First-principles data

## low-cristobalite SiO2(101) covered with OCH3 at an areal density of 4.9 nm⁻², C atom (in CH3; bonded to 3 H, and to C of the surface) of reacted AlMe2Cl (split into CH3AlCl (on O) and C2H6 (with CH3 from the slab, with no bond to the surface)), 0.61 nm⁻² coverage
HSE06 ΔSCF on r2SCAN+rVV10 geometries results
remark: its lab check passed, but had no case like this; other products may be lower
binding energy Eb of the carbon 1s level with respect to the vacuum level of the surface without adsorbates (calibrated to one measured line): 289.00 eV

## aqueous [CeF2(OH)(H2O)5]⁺, dodecahedral, singlet
ωB97M-V/SMD//B3LYP-D4 with no outer waters results
energy of the highest occupied molecular orbital: -11.265 eV
E(LUMO) (may correspond to a diffuse state): -1.334 eV
solvation energy ΔE_solv in implicit solvent: -450.6 kJ/mol
dipole moment μ about the centre of mass: 17.06 D

## amorphous In-Zn-O with In:Zn = 1:2, O atom (bonded to 1 In and 3 Zn; 3.89 Å from the defect) at interstitial H (charge +1; as a hydroxyl; nearest metals Zn at 2.3 Å, Zn at 2.4 Å, In at 2.5 Å, Zn at 2.5 Å and Zn at 2.6 Å)
LAK on r2SCAN geometries results
remark: such values missed their lab check; a learned potential made the glass
C_Q (e²qQ/h) of ¹⁷O: -3.00 MHz

## GaN(10-10), with one NH2 on each top Ga and one H on each top N, after adsorbing 2.0 HF per nm², 0.99 nm² cell
r2SCAN+rVV10 results
Bader charge state (average net charge) of newly added F attached to 1 Ga: -0.78 e
average F–Ga bond length of added F bonded to 1 Ga: 1.809 angstrom

## added Mo atom in a-ZrSiO4, charge +3 e, most stable site in each amorphous cell, cell-averaged
r2SCAN meta-GGA results
remark: a learned potential made the glass
Bader charge on the Mo atom: 1.94 e
net spin magnetization: 3 μ_B

## TiB2 (titanium diboride) (P6/mmm), dissolved Sn, element-rich limits at μi = μi(pure element) or where a vacancy formation energy reaches zero, other compounds neglected
optB86b-vdW on r2SCAN geometries results
remark: not checked against measurements; may not be converged with the cell's size; this route is in doubt
equilibrium Ea for interstitial diffusion from the ground-state site, Ti-rich: 10.02 eV
equilibrium Ea for interstitial diffusion from the ground-state site, B-rich: 12.71 eV

## Be-substituted InAlP2 (P-4m2, 6.25% of Al atoms replaced, dopant density 6.8×10²⁰ cm⁻³), periodically doped ordered alloy, neutral impurities, r2SCAN cell parameters from before doping, excluding SOC
r2SCAN meta-GGA results
remark: the same calculation in HSE06 missed its lab check
calculated band-gap change ΔEg for jellium hole doping of the pure host to the same carrier concentration: 0.028 eV
m*h,opt of the undoped host at matched carrier density with jellium compensation: 0.666 m_0
unscreened free-carrier plasma energy of the dopant-free host under p-type jellium doping to the same carrier concentration: 1.19 eV

## PbZrO3 (lead(II) zirconate) (Pbam), substitutional W on the Pb site (W_Pb), Wyckoff position 4h, coordinated by 8 O at 2.73 Å on average
r2SCAN meta-GGA results
remark: the spin is unsure
unpaired-spin count for q = +4: 0.0
unpaired-spin count for q = +2: 2
unpaired-spin count for q = 0: 0.0
unpaired-spin count for q = -1: 3
unpaired-spin count for q = -2: 2
unpaired-spin count for q = -4: 0.0

## bare monoclinic HfO2(-111), Ti atom (in I3Ti; bonded to 3 I, and to 2 O of the surface) of reacted TiI4 (split into I3Ti (on Hf and O) and I (on Hf)), coverage 0.76 per nm²
r2SCAN on r2SCAN+rVV10 geometries results
remark: other products may be lower; less sure, as electrons probably drifted into a level that the hole pulls down
Bader charge on Ti in the core-hole state, including the charge of the hole: 1.65 e
adsorbate's uptake of Bader electrons in response to core ionisation (overstates the charge transfer): 0.55

## MoC (molybdenum monocarbide) (P-6m2), Bi diffusing by the vacancy mechanism, substitutional on the Mo site, paired with V_Mo
optB86b-vdW on r2SCAN geometries results
remark: not checked against measurements; activation energies built on it missed their lab check
activation energy for migration in three dimensions: 3.72 eV
maximum saddle-point energy of the dopant-moving jumps, with the lowest dopant–vacancy pair as zero: 1.57 eV

## Al2SbAs (P-4m2), Ni interstitial (Ni_i), alloy with ordered site occupancies
r2SCAN+rVV10 results
remark: a lower state may be missing
unpaired-spin count for q = +2: 2
unpaired-spin count for q = +1: 1
unpaired-spin count for q = 0: 0.0
local magnetic moment on the Ni atom in charge state +2, within its PAW sphere: 1.10 μ_B
local magnetic moment on the Ni atom in charge state +1, within its PAW sphere: 0.42 μ_B

## La/Ta co-substituted Pca2₁ Hf0.5Zr0.5O2 (La on 6.25% of cation sites, Ta on 6.25% of cation sites), (001) film, +2% biaxial strain, Hf14Zr14La2Ta2O64 SQS cell, homogeneous polarization switching with polar and spacer layers interchanged
DFT-LDA results
remark: the same calculation in r2SCAN+rVV10 missed its lab check; real films switch at far lower fields
intrinsic coercive field from max. dE/dP along the path, forward switching: 26.8 MV/cm
backward intrinsic coercive field (maximum-slope estimate from the switching path): 28.0 MV/cm

## cassiterite (tin(IV) oxide), substitutional Os on the Sn site (Os_Sn), charge +1, spin 3/2, about D2h symmetry, nucleus: Os with 6 O at 1.96 to 1.98 Å, part of the defect and with the most spin
DD-PBE0 on HSE06 geometries results
remark: transition-metal guests' couplings missed their lab check; much of the isotropic part may be the PAW potential's error; the PAW potential made test molecules' isotropic parts too large; the orbital term is left out, and may be large; the isotropic part lacks core polarization
¹⁸⁹Os isotropic hyperfine coupling constant: -329 MHz

## SiO2 on the polar faces of 4H-SiC, C atom (bonded to 1 C at 1.56 Å and 3 Si at 1.91 to 1.94 Å; 1.7 Å from the defect's centre; 6.3 Å into the 4H-SiC from the interface at the Si face (0001) of 4H-SiC) at a Si vacancy (charge +1; spin moment 1 μB; 5.8 Å into the 4H-SiC from the interface at the Si face (0001) of 4H-SiC) in a stack
PBEsol ΔSCF on HSE06 geometries results
remark: atoms' shifts narrowly missed their lab check; one small model of the interface; atoms move off their sites
initial-state term of ΔEB(C 1s) relative to the same atom in the defect-free model: 1.08 eV
final-state contribution to the C 1s core-level shift relative to the same atom without the defect: -0.06 eV

## amorphous InGaZnO_x (In/Ga/Zn molar ratio 2/1/3), O atom (neighbours Zn at 2.00 Å (which has 4 O), Zn at 2.02 Å (4 O), Zn at 2.07 Å (4 O), In at 2.12 Å (4 O); 2.32 Å from the defect) at an O vacancy (charge +2; the missing O was bonded to 2 In and 1 Zn; nearest metals Zn at 2.1 Å, In at 2.4 Å, In at 2.8 Å, Zn at 3.1 Å and Zn at 3.1 Å), broadening width 1 eV, energies corrected to reproduce the experimental peak in ZnO
r2SCAN with a full core hole results
remark: not checked against measurements; a learned potential made the glass; includes a lasting rearrangement of the glass
O K-edge σ_abs at peak 1 of 2: 1.14 Mb
O K-edge absorption cross section at the 2nd of 2 peaks: 0.96 Mb

## Ir (Fm-3m), cleavage through a sheet of Bi on Ir sites in the (111) plane, 3.91 Bi per nm² or 1 per 4 primitive cells of the plane, neutral cell, cut between atomic planes 2.22 Å apart
RPBE on rescaled r2SCAN geometries results
remark: not checked against measurements
W_sep(with Bi) − W_sep(pure) per Bi atom for rigid cleavage: -1.99 eV
peak cohesive stress in unrelaxed cleavage, approximated by the stress at r2SCAN's peak-stress opening: 26.1 GPa
relative shift of the maximum traction from the pure-crystal value, estimated at the opening of maximum traction in r2SCAN: -30.0 %

## gas-phase ion-pair formation e⁻ + CoCp(C4H6) → Co(C4H6)⁺ + Cp⁻ + e⁻, ligand: butadiene
B2GP-PLYP-D3(BJ)//ωB97X-D3(BJ) results
remark: not checked against measurements
thermodynamic threshold (T = 0 K): 9.38 eV

## near-interface V_Ga for SiO2 on polar-face Al0.25Ga0.75N, depth 3.2 Å into Al0.25Ga0.75N from interface 1 (metal-face Al0.25Ga0.75N(0001)/SiO2 interface), bonded to 4 N
HSE06 hybrid DFT results
remark: one site in one model
integrated spin density in charge state -3: 0.00 μ_B
d_min(N–N) across the vacancy, q = -3: 3.53 angstrom

## Ge(110) surface with each topmost Ge atom bonded to one H atom, etch step (*Ge)(*GeH)2GeF + HCl(g) → (*GeH)2GeClF + *GeH (HCl breaking the Ge-Ge back bond), simulation box with 1.36 nm² in-plane area
RPBE//r2SCAN+rVV10 results
remark: r2SCAN+rVV10 missed its lab check on barriers
energy barrier from the adsorbed reactants to the transition state: 1.95 eV
TS energy relative to isolated reactants: 1.89 eV
Ea,rev: 1.76 eV

## anatase TiO2 with 1 Zn_Ti + 1 Zn_i per 16 f.u., minimum-energy arrangement among those tried, cell and ions relaxed to zero stress, Pmm2, a ≤ b along the undistorted anatase axes
DFT-LDA results
remark: not checked against measurements; functionals give different space groups; includes local shifts around the defects
avg. Ti polar shift ∥ a: 0.000 angstrom
mean polar displacement Δ_Ti along b: 0.000 angstrom
polar displacement parallel to c averaged over titanium sites: 0.005 angstrom

## near-interface H interstitial at SiO2 on GaN(1-100), 4.6 Å into the amorphous SiO2 from interface 1, bonded to 1 O at charge +1, bonded to 1 Si at charge -1, Fermi level at the VBM of GaN, against H2 molecules
r2SCAN meta-GGA results
remark: one site in one model; its depth differs with its charge; not checked against measurements
defect formation energy E_f for q = +1: -1.56 eV
defect formation energy E_f for q = -1: 4.29 eV

## near-interface Si dangling bond with three O back-bonds at SiO2/Si-strained Si0.5Ge0.5(001), 3.6 Å into the amorphous SiO2 from interface 2, total charge 0, reaction: Si-F + H2O → Si-OH + HF
r2SCAN+rVV10 results
remark: one path at one site in one model; the products have a lower arrangement; not checked against measurements
Ea,rev: 0.64 eV
ΔE_rxn: 0.61 eV

## H interstitial in amorphous Ga-Zn-O (Ga:Zn = 5:1), 174-atom cell, configuration 2, Fermi energy at the conduction band edge, ½H2 reference
HSE06 hybrid DFT results
remark: a learned potential made the glass; not checked against measurements
minimum formation energy among the sites for charge +1: -0.04 eV

## zinc blende ZnS (F-43m), complex formed by substitutional Na on the Zn site and substitutional Al on the Zn site (Na_Zn–Al_Zn), charge 0, atom: S with 1 Al at 2.22 Å, 2 Zn at 2.34 Å and 1 Na at 2.58 Å, 2.2 Å from the defect
r2SCAN meta-GGA results
S Bader charge q (ground state): -1.26 e
S Bader charge variation ΔQ with respect to the perfect lattice: -0.32 e

## proton-transfer transition state of the gas-phase ligand exchange NbBr5 + (CH3)3CNH2 → Nb((CH3)3CNH)Br4 + HBr, S = 0 pathway
ωB97X-D3(BJ) results
bond-forming H···Br distance: 1.53 angstrom
MBO of the forming H–Br bond: 0.73

## a single Pd adatom at a B step (with a triangular microfacet) of Zn(0001)
r2SCAN+rVV10 results
remark: this method missed its lab check on metal adatoms; probably depends on the cell's size; one such structure, met by chance
free-atom-referenced adsorption energy once the atom has entered or restructured the surface: -4.899 eV

## zinc blende indium monophosphide (F-43m), complex formed by an In vacancy and substitutional Sn on the In site (V_In–Sn_In), lowest-energy configuration for each charge state
DD-r2SCAN results
double acceptor level (2−/−) above Ev: 0.75 eV
shift per unit pressure of the (-1/-2) defect level measured from the valence band edge, ET − EV: -30 meV/GPa
pressure coefficient of EC − ε(-1/-2): 118 meV/GPa

## polar orthorhombic (Pca21) HfO2 with Ti on 12.5% of the cation sites, (111) film at 0% biaxial strain, one quasi-random Hf28Ti4O64 cell, uniform polarization reversal with the polar and spacer layers swapping roles
DFT-LDA results
remark: not checked against measurements
activation barrier for ferroelectric switching: 89.8 meV per formula unit
E_reversed − E_initial (dopants fixed in place): 0.3 meV per formula unit
spontaneous polarisation along c, taken as half the switched charge: 58.6 μC cm⁻²

## combined attack of H3PO4(aq) and H3O⁺(aq) that cleaves the Si–N bond in silicon nitride modeled as the cluster Si(NH2)F2-N(SiH3)2, associative route in 1 M pre-associated etchant with 3 extra explicit solvent waters
LC-ωPBE-D3(BJ)/SMD//B3LYP-D4 results
remark: this method missed its lab check
Gibbs free energy of association of the separated reactants into the reactant complex at 25 °C: 9.3 kJ/mol
G_rel of the 1st intermediate (adduct, T = 25 °C, referenced to separated reactants): -25.7 kJ/mol
Gibbs free energy of TS2 (Si–O bond formation) relative to the separated reactants at 25 °C: -14.2 kJ/mol
free energy of intermediate 2 (an adduct) with respect to the isolated reactants at 25 °C: -33.3 kJ/mol
ΔG(TS3, H transfer) vs. separated reactants at 25 °C: -10.8 kJ/mol
ΔG(separated reactants → adduct IM3) at 25 °C: -62.0 kJ/mol

## reaction 1/3 [CuCl]3(g) + 1/6 (CH3)3CNH2(g) → Cu(s) + 1/6 CH3CCH(g) + 1/6 HCN(g) + HCl(g)
RPBE//rev-vdW-DF2 results
remark: this method missed its lab check, putting depositions too far uphill
ΔE_elec of reaction: 0.80 eV
ΔrG at 200 °C, pi = 1 bar for every gas: 0.16 eV
ΔrG at 300 °C, pi = 1 bar for every gas: 0.05 eV
ΔrG at 400 °C, pi = 1 bar for every gas: -0.06 eV

## layered hexagonal (held flat) AlN with Ga on 12.5% of the cation sites and Y on 12.5% of the cation sites, stress-free, one quasi-random Al36Ga6Y6N48 cell
HSE06 on r2SCAN+rVV10 geometries results
remark: not checked against measurements
energy difference from the wurtzite phase, E − E_wurtzite: 239.9 meV per formula unit

## BN (F-43m), Si on B's site next to a vacancy of B, charge +1, spin 3/2, about Cs symmetry, nucleus: B with 4 N at 1.53 to 1.58 Å, 1.53 Å from the atom with the most spin
r2SCAN on HSE06 geometries results
remark: in a test radical the isotropic part was over 25% off the all-electron value
isotropic component of the boron-11 hyperfine interaction: -7.61 MHz
b(¹¹B) (A∥ = a + 2b): 1.08 MHz